PBEsol gives Co4NiCu3 [R-3m] (-0.5% (10-10) biaxial strain) an electronic density of states near the Fermi level (within about 0.2 eV) of 1.060 states/eV per atom, an electron spin polarization in an energy window around EF of -71.54 %, a highest spin magnetic moment among all atomic sites of 1.604 Bohr magnetons, a ΔE vs. the undeformed cell of 0.638 meV per atom and a mean in-plane normal stress in the tension-positive convention of -1.782 GPa.